{"formula": "Cd₂TeSe", "sg": "P3m1, No. 156", "xc": "r²SCAN + spin-orbit coupling", "valence-band spin splitting [meV]": 0.00, "conduction-band spin splitting [meV]": 0.00, "k-linear conduction-band spin-splitting coefficient [eV Å]": 0.16}
{"formula": "RbLiRe2O8", "sg": "C2/m", "xc": "r²SCAN + spin-orbit coupling", "valence-band spin splitting [meV]": 0.00, "coefficient α of the SOC-induced valence-band spin splitting [eV Å]": 0.00, "conduction-band spin splitting [meV]": 0.00, "k-linear conduction-band spin-splitting coefficient [eV Å]": 0.00}
{"formula": "FrBrCl", "sg": "I4/mmm", "xc": "r²SCAN + spin-orbit coupling", "valence-band spin splitting [meV]": 0.00, "coefficient α of the SOC-induced valence-band spin splitting [eV Å]": 0.00, "conduction-band spin splitting [meV]": 0.00, "k-linear conduction-band spin-splitting coefficient [eV Å]": 0.00}
{"formula": "SnCu₂CaS₄", "sg": "I4̄2m, No. 121", "xc": "r²SCAN + spin-orbit coupling", "valence-band spin splitting [meV]": 15, "coefficient α of the SOC-induced valence-band spin splitting [eV Å]": 0.18, "conduction-band spin splitting [meV]": 0.00}